Crystal  System  Theory  Remark  Result
Ir(CH3C(O)CC(CH3)O)(acac)2 adsorbed on Ir(111) precovered with 15.5 Si per nm²  1.61 nm² cell, acac: acetylacetonate  rev-vdW-DF2  an adsorbed state may be short-lived  shortest bond from adsorbate Ir to surface Si 2.19 Å; shortest bond from adsorbate C to surface Si 1.89 Å; shortest bond from adsorbate O to surface Si 1.70 Å; longest C-C bond length within the adsorbate 1.57 Å; longest Ir-O bond length within the adsorbate 2.29 Å; longest C-O bond length within the adsorbate 1.48 Å
Ir(PF3) on the silicon-terminated IrSi(011) surface, Miller index referred to axes b < a < c  -  rev-vdW-DF2  -  shortest bond from adsorbate Ir to surface Si 2.28 Å; shortest bond from adsorbate Ir to surface Ir 2.65 Å; Ir-P bond length within the adsorbate 2.17 Å; F-P bond length within the adsorbate 1.58 Å